Computed values

[harmonic transition-state theory on RPBE//rev-vdW-DF2] Mo(CH2CHCH2)4(ads) → Mo(CH2CHCH2)3(CH2CHCH)(ads) + H(ads) on Mo(110) at a CH2CHCH2 precoverage of 2.9 nm⁻², simulation cell of 1.75 nm² in the surface plane (remark: the layer rearranges into a higher form than its reference, and a lower one may exist; the search may have missed a lower arrangement of the layer; a lower path may have been missed; any barrier to entering the layer is left out; may be too fast, as any rise to the separated fragments isn't counted): log10 of the reaction probability per collision from the gas (300 °C, if the layer doesn't block it) = -19.9